Simulation summary

HSE06 gives a neutral Zr vacancy in YZrZn4 (F-43m) (24-atom cell) a near-Fermi-level density of states (DOS, window half-width ≈ 0.4 eV) of 0.656 states/eV per atom.
r2SCAN gives ordered Sr₀.₂₅Ca₀.₇₅Ag (Pmm2) a near-Fermi-level density of states (DOS, window half-width ≈ 0.4 eV) of 0.533 states/eV per atom.
AM05 predicts that a neutral Ti-on-Ni antisite defect (TiNi) in CuNi₂Ti (P4/mmm) (32-atom supercell) has a near-Fermi-level density of states (DOS, window half-width ≈ 0.4 eV) of 0.658 states/eV per atom, an electron spin polarization in an energy window around E_F of 3.86 %, a total spin magnetic moment of the cell of 1.766 μB and a largest atomic spin magnetic moment of 0.618 μB.
r2SCAN gives a neutral Hf-on-Ba antisite defect (HfBa) in HfBaAs₂ (R3̄m) (28-atom supercell) a near-Fermi-level density of states (DOS, window half-width ≈ 0.4 eV) of 0.251 states/eV per atom.
HISS gives Al₄RuOs (Pmc2₁) a near-Fermi-level density of states (DOS, window half-width ≈ 0.4 eV) of 0.275 states/eV per atom.
LDA gives Ag on the Cu site (AgCu) in Cu₂CaO₃ (Pmmn) (substituted fraction x = 1/16) (remark: doubtful: the cells may differ in a second way, such as a distortion that only some of them made, so their differences needn't come from the stated change) a near-Fermi-level density of states (DOS, window half-width ≈ 0.4 eV) of 0.251 states/eV per atom.
PBEsol gives a neutral missing Y atom (VY) in Al₂GaPt₄Y (R3̄m) (32-atom supercell) a near-Fermi-level density of states (DOS, window half-width ≈ 0.4 eV) of 0.337 states/eV per atom.
HSEsol predicts that CoAl₁₃Nb₁₂ (P1) (intermediate pair) has a near-Fermi-level density of states (DOS, window half-width ≈ 0.4 eV) of 0.411 states/eV per atom.
HISS predicts that a neutral Si vacancy in inverse Heusler Fe2CoSi (F-43m) (32-atom cell) (remark: doubtful: the run may have ended in a false, metastable or unconverged electronic or spin state) has a near-Fermi-level density of states (DOS, window half-width ≈ 0.4 eV) of 0.345 states/eV per atom, an electron spin polarization in an energy window around E_F of -43.02 %, a total spin magnetic moment of the cell of 55.01 μB and a largest atomic spin magnetic moment of 3.235 μB.
LDA gives a neutral Pt-on-Ga antisite defect (PtGa) (5-fold site) in Ga₆PtSr (P4/mmm) (32-atom supercell) a near-Fermi-level density of states (DOS, window half-width ≈ 0.4 eV) of 0.336 states/eV per atom.
r2SCAN gives a neutral missing Ni atom (VNi) in Cu₃Ni (P4/mmm) (32-atom supercell) (remark: doubtful: the cells may be in different spin or electronic states, so their differences needn't come from the stated change) a near-Fermi-level density of states (DOS, window half-width ≈ 0.4 eV) of 0.591 states/eV per atom.
HSE06 gives SnTi₄MgC₂ (P6̄m2) a near-Fermi-level density of states (DOS, window half-width ≈ 0.4 eV) of 0.354 states/eV per atom.
r²SCAN+SOC predicts that Nb on the Mo site (NbMo) in A15 Mo₃Ge (Pm3̄n) (substituted fraction x = 1/24) has a near-Fermi-level density of states (DOS, window half-width ≈ 0.4 eV) of 0.477 states/eV per atom.
HSE06 predicts that Zr₅C₃Sn₂ (P1̄) has a near-Fermi-level density of states (DOS, window half-width ≈ 0.4 eV) of 0.247 states/eV per atom.
PBEsol gives neutral interstitial B (Bᵢ) in CuPtBa (P6̄m2) (24-atom supercell) a near-Fermi-level density of states (DOS, window half-width ≈ 0.4 eV) of 0.422 states/eV per atom.
LDA predicts that Hg on the In site (HgIn) (site 3 of 3) in In₄AuBa₂Ge₃ (P4̄m2) (12.5% Hg doping) has a near-Fermi-level density of states (DOS, window half-width ≈ 0.4 eV) of 0.421 states/eV per atom.